formula & space group & case & functional & remark & 295 K resistivity of a 5 nm-thick film [μΩ·cm] & 295 K resistivity of a 10 nm-thick film [μΩ·cm] & 295 K resistivity of a 20 nm-thick film [μΩ·cm] & 295 K resistivity of a 50 nm-thick film [μΩ·cm] \\
\hline
6R-CaSi2 & R-3m & averaged over orientations, single crystal with fully diffuse surfaces & PBEsol + a Boltzmann size-effect model & not checked against measurements; its bulk resistivity comes from a calculation that missed its lab check & 64.7 & 44.7 & 33.7 & 26.9 \\